[rev-vdW-DF2//r2SCAN+rVV10] rearranged form of bare monoclinic HfO2(001), after replacing 0.9 O per nm² by S, simulation cell with a 1.05 nm² cross-section parallel to the surface: ΔV_vac relative to the unmodified surface, referenced to the bulk-like potential in the slab interior = 0.12 eV
[rev-vdW-DF2//r2SCAN+rVV10] Si(111):H (one H per top Si atom) after 5.2 nm⁻² of the H is displaced by Br, simulation cell with a 1.15 nm² cross-section parallel to the surface (remark: r2SCAN+rVV10 missed its lab check on level shifts): ΔV_vac relative to the unmodified surface, referenced to the bulk-like potential in the slab interior = 0.63 eV